Simulation summary

## (CH3)2NNH2 adsorbed on Ir(111) precovered with 1.9 (Cp) per nm², 1.61 nm² cell
RPBE//rev-vdW-DF2 results
remark: the same calculation in rev-vdW-DF2 missed its lab check on clean surfaces; the layer has a lower arrangement that the search missed; the clean surface's cell may differ in width
ΔΔE_ads vs. clean surface (positive = weaker binding): 0.53 eV

## Al(CH3)3 adsorbed on Al/Ni-terminated NiAl(110) precovered with 1.2 dmap per nm², 1.64 nm² cell, dmap: 1-dimethylamino-2-propoxide
rev-vdW-DF2 results
remark: this method missed its lab check on clean surfaces; the layer rearranges into a lower form than its reference; the search may have missed a lower arrangement of the layer; the clean surface's cell may differ in width; it binds differently on the clean surface
ΔΔE_ads vs. clean surface (positive = weaker binding): -0.12 eV

## CH3CH(CH3)OH adsorbed on Rh(111) precovered with 1.9 acac per nm², 1.57 nm² cell, acac: acetylacetonate
optB88-vdW//rev-vdW-DF2 results
remark: the same calculation in rev-vdW-DF2 missed its lab check on clean surfaces; the clean surface's cell may differ in width
ΔΔE_ads vs. clean surface (positive = weaker binding): -0.33 eV

## Co(acac)3 adsorbed on Co/Si-terminated CoSi(100) precovered with 5.1 Cl per nm², 1.56 nm² cell, acac: acetylacetonate
r2SCAN+rVV10//rev-vdW-DF2 results
remark: the same calculation in rev-vdW-DF2 missed its lab check on clean surfaces; the slab's lower magnetic state isn't used; it binds differently on the clean surface
ΔΔE_ads vs. clean surface (positive = weaker binding): 1.81 eV

## MoO2(acac)2 adsorbed on Mo(110) precovered with 9.1 CO per nm², 1.75 nm² cell, acac: acetylacetonate
rev-vdW-DF2 results
remark: this method missed its lab check on clean surfaces; an adsorbed state may be short-lived
ΔΔE_ads vs. clean surface (positive = weaker binding): 2.22 eV

## AlH3(N(CH3)3) adsorbed on Al-terminated RuAl(100) precovered with 3.1 (Cp) per nm², 1.61 nm² cell
RPBE//rev-vdW-DF2 results
remark: the same calculation in rev-vdW-DF2 missed its lab check on clean surfaces; the clean surface's cell may differ in width
ΔΔE_ads vs. clean surface (positive = weaker binding): 1.50 eV

## H2 on Ru/Si-terminated RuSi(110) (CsCl type) with 6.2 P/nm² precoverage, in-plane cell area 0.97 nm²
r2SCAN+rVV10//rev-vdW-DF2 results
remark: the same calculation in rev-vdW-DF2 missed its lab check on clean surfaces; it binds differently on the clean surface
ΔΔE_ads vs. clean surface (positive = weaker binding): 0.40 eV

## SiH2I(ads) on NbSi2(10-12) (Si-term., 7.8 CH3/nm² preadsorbed), in-plane cell area 1.53 nm²
rev-vdW-DF2 results
remark: this method missed its lab check on clean surfaces; the surface itself rearranges; an adsorbed state may be short-lived; a bond is so stretched that an adsorbate may be little more than its pieces; may include a further rebuilding of the surface; the clean surface was searched harder than the layer
ΔΔE_ads vs. clean surface (positive = weaker binding): 1.04 eV

## PF3 adsorbed on Al/Rh-terminated RhAl(110) precovered with 7.9 P per nm², 1.01 nm² cell
r2SCAN+rVV10//rev-vdW-DF2 results
remark: the same calculation in rev-vdW-DF2 missed its lab check on clean surfaces; the layer has a lower arrangement that the search missed; the search may have missed a lower arrangement of the layer; it binds differently on the clean surface
ΔΔE_ads vs. clean surface (positive = weaker binding): 1.67 eV

## Mo((CH3)3CN)2(N(CH3)2)2 adsorbed on Si-terminated tetragonal MoSi2(112) precovered with 4.8 Cl per nm², in-plane cell area 1.65 nm²
rev-vdW-DF2 results
remark: this method missed its lab check on clean surfaces; the surface itself rearranges; the layer rearranges into a higher form than its reference, and a lower one may exist; it binds differently on the clean surface
ΔΔE_ads vs. clean surface (positive = weaker binding): 1.45 eV

## SiH2Cl2(ads) on TaSi2(10-12) (Si-term., 3.9 N(CH3)2/nm² preadsorbed), in-plane cell area 1.53 nm²
r2SCAN+rVV10//rev-vdW-DF2 results
remark: the same calculation in rev-vdW-DF2 missed its lab check on clean surfaces; an adsorbed state may be short-lived; it may split as it lands; it binds differently on the clean surface
ΔΔE_ads vs. clean surface (positive = weaker binding): 0.53 eV

## Ru(CO)4 adsorbed on the Ru(0001) surface precovered with 10.1 × 10^14 O atoms/cm², in-plane cell area 1.59 nm²
rev-vdW-DF2 results
remark: this method missed its lab check on clean surfaces; a ligand is bound by another atom than usual; an adsorbed state may be short-lived; it may split as it lands; the clean surface's cell may differ in width
ΔΔE_ads vs. clean surface (positive = weaker binding): 1.41 eV

## PF3 on Si-precovered (15.3 nm⁻²) Ni-terminated δ-Ni2Si(100), b<a<c, in-plane cell area 1.05 nm²
RPBE//rev-vdW-DF2 results
remark: the same calculation in rev-vdW-DF2 missed its lab check on clean surfaces; it binds differently on the clean surface
ΔΔE_ads vs. clean surface (positive = weaker binding): 1.33 eV

## Si2Cl6 adsorbed on silicon-terminated Mo3Si(110) after deposition of 8.9 at./nm² of silicon, in-plane cell area 1.35 nm²
rev-vdW-DF2 results
remark: this method missed its lab check on clean surfaces; it binds differently on the clean surface
ΔΔE_ads vs. clean surface (positive = weaker binding): 0.05 eV

## Al(CH3CH(CH2)CH3)3 adsorbed on Al/Sc-terminated Al3Sc(111) precovered with 2.5 (Cp) per nm², in-plane cell area 2.03 nm²
rev-vdW-DF2 results
remark: this method missed its lab check on clean surfaces; it binds differently on the clean surface
ΔΔE_ads vs. clean surface (positive = weaker binding): 0.43 eV

## SiHI2 adsorbed on the Ni/Si-terminated (111) surface of NiSi precovered with 1.3 iPr-amd per nm², 1.54 nm² cell, iPr-amd: N,N'-diisopropylacetamidinate
rev-vdW-DF2 results
remark: this method missed its lab check on clean surfaces; an adsorbed state may be short-lived; the clean surface's cell may differ in width
ΔΔE_ads vs. clean surface (positive = weaker binding): 0.23 eV

## SiH2I2/C54-TiSi2(111) (Si termination, CH3CH(CH3)O precoverage 4.4 nm⁻²), in-plane cell area 1.36 nm²
rev-vdW-DF2 results
remark: this method missed its lab check on clean surfaces; the surface itself rearranges; the layer rearranges into a lower form than its reference; an adsorbed state may be short-lived; a pose with a barely broken bond is lower; it may split as it lands; the search may have missed a lower arrangement of the layer; it binds differently on the clean surface
ΔΔE_ads vs. clean surface (positive = weaker binding): 0.18 eV

## CoCl adsorbed on the CH3CH(CH2)CH3-precovered (3.3 nm⁻²), Al/Co-terminated CoAl(110) surface, in-plane cell area 0.91 nm²
rev-vdW-DF2 results
remark: this method missed its lab check on clean surfaces; the program warned about an electronic state
ΔΔE_ads vs. clean surface (positive = weaker binding): -0.34 eV

## Cu(acac)2 adsorbed on Al-terminated θ-CuAl2(001) precovered with 16.4 H per nm², 1.83 nm² cell, acac: acetylacetonate
optB88-vdW//rev-vdW-DF2 results
remark: the same calculation in rev-vdW-DF2 missed its lab check on clean surfaces; the surface itself rearranges; the layer rearranges into a higher form than its reference, and a lower one may exist; it may split as it lands; may include a further rebuilding of the surface; the clean surface was searched harder than the layer; it binds differently on the clean surface
ΔΔE_ads vs. clean surface (positive = weaker binding): 0.49 eV

## SiH3* on Si-terminated RhSi(011) (MnP prototype, b < a < c) at a preadsorbed Si coverage of 15.2 nm⁻², in-plane cell area 1.58 nm²
optB88-vdW//rev-vdW-DF2 results
remark: the same calculation in rev-vdW-DF2 missed its lab check on clean surfaces; an adsorbed state may be short-lived
ΔΔE_ads vs. clean surface (positive = weaker binding): 0.30 eV

## WOCl4 adsorbed on Si-terminated tetragonal WSi2(112) precovered with 12.1 O per nm², 1.24 nm² cell
rev-vdW-DF2 results
remark: this method missed its lab check on clean surfaces; the surface itself rearranges; it may split as it lands; an adsorbed state may be short-lived; may include a further rebuilding of the surface; the clean surface was searched harder than the layer; it binds differently on the clean surface
ΔΔE_ads vs. clean surface (positive = weaker binding): 1.01 eV

## HI adsorbed on the Al-terminated Al3Ti(110) surface pre-covered by 6.4 I nm⁻², in-plane cell area 1.4 nm²
optB88-vdW//rev-vdW-DF2 results
remark: the same calculation in rev-vdW-DF2 missed its lab check on clean surfaces; an adsorbed state may be short-lived; the layer has a lower arrangement that the search missed
ΔΔE_ads vs. clean surface (positive = weaker binding): 0.00 eV

## Al(CH3)3 adsorbed on aluminum-terminated Al3Ta(110) after deposition of 17.2 at./nm² of aluminum, in-plane cell area 1.4 nm²
rev-vdW-DF2 results
remark: this method missed its lab check on clean surfaces; an adsorbed state may be short-lived; it binds differently on the clean surface
ΔΔE_ads vs. clean surface (positive = weaker binding): 0.46 eV

## Si2H6 adsorbed on the Si-terminated NiSi2(111) surface pre-covered by 15.6 Ni nm⁻², in-plane cell area 1.15 nm²
RPBE//rev-vdW-DF2 results
remark: the same calculation in rev-vdW-DF2 missed its lab check on clean surfaces; the surface itself rearranges; an adsorbate has partly split; it binds differently on the clean surface
ΔΔE_ads vs. clean surface (positive = weaker binding): -1.73 eV